First-principles data

When orthorhombic CuF6MgRb (Imma) is calculated with HSE06, the theoretical direct band gap is 3.68 eV.
We ran HSE06 on orthorhombic Cl2Cs5O4Tc (Amm2) and found that its theoretical direct band gap is 2.78 eV.
When 6H-Ba3O9Ru2Zn is calculated with r2SCAN, the mean atomic volume is 13.7 A^3/atom.
When triclinic C2H18N18 (P-1) is calculated with r²SCAN+rVV10, the minimum hydrogen–nitrogen bond distance d_min is 1.02 Å, the shortest N–N bond length is 1.27 Å and the minimum carbon–nitrogen bond distance d_min is 1.34 Å.
When Pd3Cu2Ga4 (C2/m) is calculated with r2SCAN, the ρλ figure of merit along the worst transport axis is 15.8 ×10⁻¹⁶ Ω m².
When tetragonal CrGaO6Sb (P42nm) is calculated with r²SCAN+U, the average on-site plus induced spin moment μs per Cr is 2 Bohr magnetons.
We ran r²SCAN+U+rVV10 on monoclinic Cl6H8MoN2 (C2/m) and found that its chlorine 3p occupation number per atom is 5.5 and its centre of gravity of the occupied Cl 3p states with respect to the top of the valence band is -1.89 eV.
When Y2Ir3Si (P63/mmc) is calculated with r2SCAN, the principal EFG component Vzz at the Y site is 3.48 ×10²¹ V/m², the asymmetry parameter of the electric field gradient at Y is 0.00, the principal EFG component Vzz at the Si site is -1.66 ×10²¹ V/m² and the asymmetry parameter of the electric field gradient at Si is 0.00.
We ran r²SCAN+U on tetragonal Ruddlesden–Popper Ca3Mn2O7 and found that its B0 is 171 GPa.
We ran r²SCAN+rVV10 on HgCd2Te2Se (Cmc21) and found that its mean atoms-in-molecules (AIM) charge on Hg is 0.32 e, its mean atoms-in-molecules (AIM) charge on Cd is 0.66 e, its mean atoms-in-molecules (AIM) charge on Te is -0.50 e and its mean atoms-in-molecules (AIM) charge on Se is -0.63 e.
When monoclinic K2Te4UY (P2/m) is calculated with r²SCAN+rVV10, the effective hole mass parallel to b is 1.1 m_0.
We ran r2SCAN on 6H-perovskite Ba3LiO9Os2 and found that its reflectivity at 450 nm is 19 %, its reflectivity at 550 nm is 31 %, its reflectivity at 633 nm is 25 % and its reflectivity at 650 nm is 23 %.